First-principles data

formula & system & theory & remark & Hf 4f7/2 binding energy shift relative to the substrate peak [eV] \\
\hline
amorphous HfO2 with 6.7 OH per nm² & surface Hf atom (bonded to 6 O, and to N of the adsorbate; 1.4 Å below the adsorbate-free surface's top heavy atom) beside intact adsorbed ZrCp(NMe2)3, coverage 0.84 per nm² & PBEsol ΔSCF on r²SCAN+rVV10 geometries & its lab check passed, but had no case like this; one small patch, and a learned potential made the glass; a bond of the surface opens; less sure for a transition metal in a compound & 0.49 \\